First-principles data

## polar orthorhombic (Pca21) HfO2 with Ho on 6.25% of the cation sites and compensating vacancies on 1.56% of the O sites, stress-free, one quasi-random Hf30Ho2O63 cell, uniform polarization reversal with the polar and spacer layers swapping roles
r2SCAN+rVV10 results
average relative displacement of anions and cations on polarization reversal: 0.542 Å
effective charge per anion over the polarisation reversal path: -1.94 e

## polar orthorhombic (Pca21) HfO2 with La on 9.38% of the cation sites and V on 9.38% of the cation sites, stress-free, one quasi-random Hf26La3V3O64 cell, uniform polarization reversal with the polar and spacer layers swapping roles
r2SCAN+rVV10 results
remark: the polar phase is strongly distorted
average relative displacement of anions and cations on polarization reversal: 0.449 Å
effective charge per anion over the polarisation reversal path: -1.94 e

## wurtzite ZnS with Cd on 25% of the cation sites, stress-free, one quasi-random Zn36Cd12S48 cell, uniform polarization reversal through the layered hexagonal structure
r2SCAN+rVV10 results
average relative displacement of anions and cations on polarization reversal: 1.589 Å
effective charge per anion over the polarisation reversal path: -1.98 e

## polar Pca2₁ phase of ZrO2 with 6.25 cat.% Al and compensating vacancies on 1.56% of O sites, the Al filling adjacent cation planes perpendicular to b in turn, mechanically free, Zr30Al2O63 cell, homogeneous polarization reversal along the pathway through the tetragonal polymorph
r2SCAN+rVV10 results
average relative displacement of anions and cations on polarization reversal: 0.401 Å
effective charge per anion over the polarisation reversal path: -1.98 e

## Al/W co-substituted Pca2₁ HfO2 (Al on 6.25% of cation sites, W on 3.12% of cation sites), zero stress, one Hf29Al2WO64 SQS supercell, coherent switching path through the t-phase
r2SCAN+rVV10 results
remark: the tetragonal structure is distorted
average relative displacement of anions and cations on polarization reversal: 0.513 Å
effective charge per anion over the polarisation reversal path: -1.94 e

## Ge/Ti co-substituted Pca2₁ Hf0.5Zr0.5O2 (Ge on 3.12% of cation sites, Ti on 3.12% of cation sites), stress-free, one SQS (Hf15Zr15GeTiO64), homogeneous switching, polar layers become spacers and spacers become polar
r2SCAN+rVV10 results
average relative displacement of anions and cations on polarization reversal: 0.523 Å
effective charge per anion over the polarisation reversal path: -1.95 e

## La/Ta co-substituted Pca2₁ ZrO2 (La on 6.25% of cation sites, Ta on 6.25% of cation sites), film orientation (001), biaxial strain +2%, one Zr28La2Ta2O64 SQS, switching path: uniform, via Pbcm, oxygen through the cation planes
r2SCAN+rVV10 results
average relative displacement of anions and cations on polarization reversal: 0.768 Å
effective charge per anion over the polarisation reversal path: -2.07 e

## wurtzite AlN:Mg,Hf (12.5 cation% Mg, 12.5 cation% Hf, substituted only in every second basal plane), zero stress, Al36Mg6Hf6N48 supercell, homogeneous polarization switching via the layered hexagonal phase
r2SCAN+rVV10 results
average relative displacement of anions and cations on polarization reversal: 1.168 Å
effective charge per anion over the polarisation reversal path: -2.96 e

## polar o-ZrO2 with 6.25% of the cations replaced by Ca and 3.12% of the O sites left vacant as compensation, film orientation (001), biaxial strain 0%, one Zr30Ca2O62 SQS, switching path: uniform, via Pbcm, oxygen through the cation planes
r2SCAN+rVV10 results
remark: the polar phase is strongly distorted
average relative displacement of anions and cations on polarization reversal: 0.872 Å
effective charge per anion over the polarisation reversal path: -1.97 e

## polar o-HfO2 with 6.25% of the cations replaced by Sc and 1.56% of the O sites left vacant as compensation, film orientation (111), biaxial strain +1%, one Hf30Sc2O63 SQS, switching path: uniform, via Pbcm, oxygen through the cation planes
r2SCAN+rVV10 results
average relative displacement of anions and cations on polarization reversal: 0.720 Å
effective charge per anion over the polarisation reversal path: -2.03 e

## Sn-doped polar orthorhombic HfO2 (Pca2₁) with Sn on 6.25% of cation sites, film orientation (111), biaxial strain -2%, one Hf30Sn2O64 SQS, switching path: uniform, via Pbcm, oxygen through the cation planes
r2SCAN+rVV10 results
average relative displacement of anions and cations on polarization reversal: 0.663 Å
effective charge per anion over the polarisation reversal path: -2.05 e

## polar o-Hf0.5Zr0.5O2 with 6.25% of the cations replaced by Lu and 1.56% of the O sites left vacant as compensation, film orientation (111), biaxial strain +2%, one Hf15Zr15Lu2O63 SQS, switching path: uniform, via Pbcm, oxygen through the cation planes
r2SCAN+rVV10 results
average relative displacement of anions and cations on polarization reversal: 0.754 Å
effective charge per anion over the polarisation reversal path: -2.02 e

## polar o-ZrO2 with 6.25% of the cations replaced by Lu and 1.56% of the O sites left vacant as compensation, ε = -2% (biaxial), (111) film, Zr30Lu2O63 SQS supercell, uniform P reversal along the tetragonal-mediated path
r2SCAN+rVV10 results
average relative displacement of anions and cations on polarization reversal: 0.554 Å
effective charge per anion over the polarisation reversal path: -1.98 e

## polar orthorhombic (Pca21) Hf0.75Zr0.25O2 with Gd on 6.25% of the cation sites and compensating vacancies on 1.56% of the O sites, stress-free, one quasi-random Hf23Zr7Gd2O63 cell, uniform polarization reversal with oxygen crossing the cation planes, through Pbcm
r2SCAN+rVV10 results
average relative displacement of anions and cations on polarization reversal: 0.700 Å
effective charge per anion over the polarisation reversal path: -2.03 e

## polar o-Hf0.5Zr0.5O2 with 3.12% of the cations replaced by Ba and 1.56% of the O sites left vacant as compensation, (001)-oriented film at -1% epitaxial strain, biaxial, one Zr16Hf15BaO63 special quasirandom structure, uniform switching in which polar layers become spacers and vice versa
r2SCAN+rVV10 results
average relative displacement of anions and cations on polarization reversal: 0.553 Å
effective charge per anion over the polarisation reversal path: -2.00 e

## polar orthorhombic (Pca21) Hf0.5Zr0.5O2 with uncompensated vacancies on 1.56% of the O sites, (001) film at +2% biaxial strain, one quasi-random Hf16Zr16O63 cell, uniform polarization reversal with the polar and spacer layers swapping roles
r2SCAN+rVV10 results
average relative displacement of anions and cations on polarization reversal: 0.536 Å
effective charge per anion over the polarisation reversal path: -1.90 e

## Si-doped polar orthorhombic Hf0.75Zr0.25O2 (Pca2₁) with Si on 6.25% of cation sites, σ = 0, Hf23Zr7Si2O64 SQS (one configuration), homogeneous P reversal through Pbcm, O anions traversing the metal planes
r2SCAN+rVV10 results
average relative displacement of anions and cations on polarization reversal: 0.825 Å
effective charge per anion over the polarisation reversal path: -2.04 e

## wurtzite GaN with Zn on 8.33% of the cation sites and Si on 8.33% of the cation sites, (0001) film at 0% biaxial strain, one quasi-random Ga40Zn4Si4N48 cell, uniform polarization reversal through the layered hexagonal structure
r2SCAN+rVV10 results
average relative displacement of anions and cations on polarization reversal: 1.272 Å
effective charge per anion over the polarisation reversal path: -2.97 e

## polar o-ZrO2 with 3.12% of the cations replaced by Zn and 1.56% of the O sites left vacant as compensation, film orientation (111), biaxial strain -2%, one Zr31ZnO63 SQS, switching path: uniform, via Pbcm, oxygen through the cation planes
r2SCAN+rVV10 results
average relative displacement of anions and cations on polarization reversal: 0.673 Å
effective charge per anion over the polarisation reversal path: -1.99 e

## wurtzite GaN with Zn on 16.7% of the cation sites and Ti on 16.7% of the cation sites, (0001) film at -2% biaxial strain, one quasi-random Ga32Zn8Ti8N48 cell, uniform polarization reversal through the layered hexagonal structure
r2SCAN+rVV10 results
average relative displacement of anions and cations on polarization reversal: 1.345 Å
effective charge per anion over the polarisation reversal path: -2.90 e